amorphous Si2N2O with surface coverages of 1.7 nm⁻² for NH2, 3.4 nm⁻² for OH and 3.4 nm⁻² for NH, reaction N-H* + SiCl4 → N-SiCl3* + HCl, 1.18 nm² periodic slab model / ωB97M-V//r2SCAN+rVV10 (remark: r2SCAN+rVV10 missed its lab check on barriers; its edge-sharing tetrahedra may be unusually reactive; one patch of a glass that a learned potential made; the slab has a lower form) / activation barrier from the adsorbed state: 0.69 eV / energy of the transition state with respect to the separated reactants: 0.19 eV
amorphous HfO2 film surface with an areal OH density of 6.7/nm², reaction ZrCp(NMe2)3 → Zr(C5H5)(NMe2)2* + NMe2* (ZrCp(NMe2)3 = (cyclopentadienyl)tris(dimethylamido)zirconium), 1.19 nm² periodic slab model / rev-vdW-DF2//r2SCAN+rVV10 (remark: r2SCAN+rVV10 missed its lab check on barriers; a lower path may exist; includes a rearrangement of the surface; one patch of a glass that a learned potential made; the saddle may be that of another motion) / activation barrier from the adsorbed state: 1.51 eV
methylated amorphous SiO2 (a model of SiOCH), with 2.8 Si-CH3 and 1.4 OH per nm², reaction MoOF4 → MoOF3* + F* (opening one of the surface's Si-O bonds), 1.45 nm² cell / rev-vdW-DF2//r2SCAN+rVV10 (remark: r2SCAN+rVV10 missed its lab check on barriers; a higher saddle may lie on the way; one patch of a glass that a learned potential made; the slab may have a lower form) / activation barrier from the adsorbed state: 1.06 eV / energy of the transition state with respect to the separated reactants: 0.36 eV
amorphous ZrSiO4, reaction Si-O + H2O → Si-OH + H-O of one molecule with one Si-O bond, at one 1.58 Å bond picked as typical, with the attacked Si bonded to 4 O, and the leaving O to 1 Si and 1 Zr at an angle of 140° to the bond / PBE0-D3(BJ) on r2SCAN+rVV10 geometries (remark: barely checked against measurements; a learned potential made the glass; other bonds change too; probably about 0.2 eV too low, to judge by coupled cluster on molecules; the search is unsure in glasses with a metal; includes the molecule's move from another atom, where it may react more easily; the attacked bond doesn't fully break) / ΔE‡ relative to the molecule's lowest minimum beside the bond: 2.19 eV
H-covered Ge(001)-2×1, with its top layer of Si, reaction H* + H* → H2(g) (recombinative desorption) at the two atoms of one dimer (Si-H and Si-H), 2.56 nm² simulation cell / HSE06-D3(BJ)//r2SCAN+rVV10 with a ωB97M-V cluster correction (remark: r2SCAN+rVV10 missed its lab check on barriers) / E_act: 2.84 eV / Ea,rev (from adsorbed products): 0.63 eV
pristine TiN(100), reaction AlHMe2 → C2H6Al* + H* (by C-H scission, on the surface's metal atoms; AlHMe2 = hydridodimethylaluminium), 1.16 nm² periodic slab model / rev-vdW-DF2//r2SCAN+rVV10 (remark: r2SCAN+rVV10 missed its lab check on barriers) / activation barrier from the adsorbed state: 1.84 eV / energy of the transition state with respect to the separated reactants: -0.39 eV
bare Si(001)-2×1 surface, reaction PH3(g) → PH2* + H* (dissociative adsorption; PH2 goes to the Si atom and H to the Sb atom) at the two atoms of one dimer (bare Si and bare Sb), 2.36 nm² simulation cell / HSE06-D3(BJ)//r2SCAN+rVV10 (remark: r2SCAN+rVV10 missed its lab check on barriers; its electronic state is in doubt; the adsorbed state is at another site) / activation energy from the adsorbed state: 1.57 eV
amorphous Si3N4 with 4.3 NH2 and 4.3 NH per nm², reaction Mo(C6H6)2 → Mo(C6H6)* + C6H6 at a full inhibitor layer of acetic acid (bound by AcOH + NH2* → C2H3O2* + NH3; 4.3 per nm²), 1.16 nm² cell / rev-vdW-DF2//r2SCAN+rVV10 (remark: not checked against measurements; from a constrained structure, not a true saddle; its edge-sharing tetrahedra may be unusually reactive; one patch of a glass that a learned potential made; the slab has a lower form; the true top may be higher) / activation barrier from the adsorbed state: 1.35 eV
Si(111) terminated with one H per outermost Si atom, etch step (*Si)GeI3 + H(g) → *Si• + GeHI3(g) (H• breaking the last Ge-Si back bond, from the Ge side), in-plane supercell area: 1.15 nm2 / HSE06-D3(BJ)//r2SCAN+rVV10 (remark: this method missed its lab check on barriers; semilocal DFT tends to lower or remove radicals' barriers) / activation energy from the adsorbed state: 0.23 eV / ETS − E_separated reactants: 0.21 eV
amorphous Al2O3 film surface with an areal OH density of 7.2/nm², reaction O-H* + Hf(MeCp)2Me2 → O-Hf(MeCp)Me2* + MeCpH (Hf(MeCp)2Me2 = dimethylbis(methylcyclopentadienyl)hafnium), 2.22 nm² periodic slab model / optB88-vdW//r2SCAN+rVV10 (remark: r2SCAN+rVV10 missed its lab check on barriers; includes a surface proton's move; one patch of a glass that a learned potential made; the slab has a lower form) / activation barrier from the adsorbed state: 0.79 eV
amorphous Ta2O5 with 4.7 OH per nm², reaction HfCp(NMe2)3 → Hf(C5H5)(NMe2)2* + NMe2* (HfCp(NMe2)3 = (cyclopentadienyl)tris(dimethylamido)hafnium), 1.27 nm² cell / rev-vdW-DF2//r2SCAN+rVV10 (remark: r2SCAN+rVV10 missed its lab check on barriers; one patch of a glass that a learned potential made; the slab has a lower form) / activation barrier from the adsorbed state: 0.27 eV / energy of the transition state with respect to the separated reactants: -1.42 eV
otherwise clean Ge(001)-2×1, reaction H* + H* → H2(g) (recombinative desorption) at neighbouring atoms of two dimers in one row (Ge-H and Sn-H), 2.56 nm² cell / rev-vdW-DF2//r2SCAN+rVV10 (remark: r2SCAN+rVV10 missed its lab check on barriers) / E_act: 1.02 eV / Ea,rev (from adsorbed products): 0.70 eV
H-terminated Si(001)-(2×1) apart from the reaction site, with one subsurface C atom directly below the reaction site, reaction Ge2H6(g) → GeH3* + GeH3* (dissociative adsorption) at the two atoms of one dimer (bare Si and bare Si), 2.36 nm² simulation cell / RPBE//r2SCAN+rVV10 (remark: r2SCAN+rVV10 missed its lab check on barriers; a lower path may exist) / activation energy from the adsorbed state: 1.22 eV / ETS − E(separated reactants): 1.27 eV / backward reaction barrier: 3.02 eV / overall energy barrier (largest rise from any state to a later one): 1.27 eV
monolayer h-BN, reaction HfCl4 → HfCl3* + Cl* (dissociative adsorption), computational cell spanning 1.35 nm^2 / rev-vdW-DF2//r2SCAN+rVV10 (remark: r2SCAN+rVV10 missed its lab check on barriers; the saddle may be that of another motion) / activation energy from the adsorbed state: 2.56 eV / barrier height measured from the separated reactants: 2.16 eV / ΔE‡_rev: 0.16 eV / overall energy barrier (largest rise from any state to a subsequent one): 2.56 eV
AlN(10-10) passivated with NH2 on Al and H on N, one on each top-layer atom, reaction N-AlCl2* + NH3 → N-AlCl(NH2)* + HCl (co-reactant's ligand exchange; following N-H* + AlCl3 → N-AlCl2* + HCl; the grafted Al is bonded to one N and two NH2 of the surface), 0.93 nm² simulation cell / r2SCAN+rVV10 (remark: this method missed its lab check on barriers; a higher saddle may lie on the way) / activation energy from the adsorbed state: 0.87 eV / ETS − E(separated reactants): 0.35 eV / reverse activation barrier with an intermediate as starting state: 0.78 eV / energetic span δE, max(Ej − Ei) with state j after state i, desorption included: 1.57 eV
bare Mo(110) slab, reaction pyridine → C5H4N* + H* (by C-H scission), 1.12 nm² periodic slab model / rev-vdW-DF2//r2SCAN+rVV10 (remark: r2SCAN+rVV10 missed its lab check on barriers) / activation barrier from the adsorbed state: 0.76 eV / energy of the transition state with respect to the separated reactants: -2.10 eV
H-covered Si0.75Ge0.25(001)-2×1, strained to the lattice of Si (−1.0%), reaction SiH4(g) + H* → SiH3* + H2(g) (exchange with a surface group; the molecule's Si atom gives one of its own H atoms to the leaving group, and takes the surface's) at a surface Si atom, 2.36 nm² cell / rev-vdW-DF2//r2SCAN+rVV10 (remark: not checked against measurements; one random arrangement of the alloy) / activation energy from the adsorbed state: 2.24 eV / ETS − E(separated reactants): 2.05 eV / Ea,rev (from adsorbed products): 2.29 eV / energetic span δE, max(Ej − Ei) with state j after state i, desorption included: 2.24 eV
H-covered GaN(0001)-2×2 with N adatoms, reaction H(g) + H* → H2(g) (abstraction by a radical) at a surface N adatom, 1.05 nm² cell / rev-vdW-DF2//r2SCAN+rVV10 (remark: r2SCAN+rVV10 missed its lab check on barriers) / activation energy from the adsorbed state: 0.18 eV / ETS − E(separated reactants): 0.12 eV / Ea,rev (from adsorbed products): 0.11 eV / energetic span δE, max(Ej − Ei) with state j after state i, desorption included: 0.18 eV
α-AlF3(11-20) slab, ligand transfer F* + HCl → Cl* + HF, which hands Cl to a top Al atom (originally bonded to 5 F), in-plane supercell area: 1.39 nm2 / RPBE//r2SCAN+rVV10 (remark: r2SCAN+rVV10 missed its lab check on barriers; a lower path may exist) / activation energy from the adsorbed state: 0.47 eV / ETS − E_separated reactants: 0.22 eV / reverse activation barrier relative to the adsorbed products: 0.50 eV / highest overall barrier between any state and a later state, with the desorption step counted: 0.66 eV
fluorinated hexagonal wurtzite (P6_3mc) ZnO(10-10) with 11.9 F/nm², ligand transfer F* + BBr3 → Br* + BFBr2, which hands Br to a top Zn atom (originally bonded to 4 F and 1 O), in-plane supercell area: 1.34 nm2 / RPBE//r2SCAN+rVV10 (remark: r2SCAN+rVV10 missed its lab check on barriers; a barrierless path may exist; a higher saddle may lie on the way; much of the barrier may be the way back from a partly reacted state; the barrier may be largely the molecule's release from another site; the surface is metastable, as it has a lower form) / activation energy from the adsorbed state: 0.16 eV / ETS − E_separated reactants: 0.67 eV / reverse activation barrier relative to the adsorbed products: 1.63 eV / highest overall barrier between any state and a later state, with the desorption step counted: 0.67 eV
hydroxylated monoclinic ZrO2(-111), with 4.5 bridging OH per nm², reaction O-H* + HfCpCl3 → O-Hf(C5H5)Cl2* + HCl (HfCpCl3 = trichloro(cyclopentadienyl)hafnium), 1.33 nm² cell / optB88-vdW//r2SCAN+rVV10 (remark: r2SCAN+rVV10 missed its lab check on barriers; a higher saddle may lie on the way; an unconfirmed saddle; includes a rearrangement of the surface) / activation barrier from the adsorbed state: 1.37 eV
amorphous silicon oxycarbide with 9% C and no H (modelled as Si42C10O64), reaction Si-C + NH3 → Si-NH2 + H-C of one molecule with one Si-C bond, mean over 3 typical bonds / r2SCAN on r2SCAN+rVV10 geometries (remark: barely checked against measurements; the glass is a bond-switching model; probably about 0.2 eV too low, to judge by coupled cluster on molecules; includes the molecule's move from another atom, where it may react more easily) / ΔE‡ relative to the molecule's lowest minimum beside the bond: 2.60 eV
unmodified β-Ga2O3(010) surface, ligand transfer O* + SO2Cl2 → O-SO2Cl* + Cl*, which hands Cl to a top Ga atom (originally bonded to 3 O), in-plane supercell area: 1.37 nm2 / rev-vdW-DF2//r2SCAN+rVV10 (remark: not checked against measurements; the surface is metastable, as it has a lower form) / activation energy from the adsorbed state: 0.33 eV / ETS − E_separated reactants: -0.44 eV / backward reaction barrier: 2.77 eV / overall barrier (largest rise from any state to a later one): 0.33 eV
In-substituted bare GaN(10-10) (single In, nearest same-type top-layer site not bonded to the reaction site), reaction Ga(CH3)3(g) → Ga(CH3)2* + CH3* (dissociative adsorption; Ga(CH3)2 goes to the N atom and CH3 to the Ga atom) at two bonded surface atoms (bare Ga and bare N), 1.32 nm² simulation cell / r2SCAN+rVV10 (remark: this method missed its lab check on barriers) / activation energy from the adsorbed state: 0.06 eV / ETS − E(separated reactants): -1.68 eV / backward reaction barrier: 0.85 eV
amorphous InGaZnO4 with 6.9 OH per nm², reaction O-H* + SiH3(NiPr2) → O-SiH3* + HNiPr2 (first ligand exchange), 1.16 nm² cell / rev-vdW-DF2//r2SCAN+rVV10 (remark: r2SCAN+rVV10 missed its lab check on barriers; a higher saddle may lie on the way; one patch of a glass that a learned potential made) / activation energy from the adsorbed state: 0.44 eV / ETS − E(separated reactants): -0.34 eV / energetic span δE, max(Ej − Ei) with state j after state i, desorption included: 0.44 eV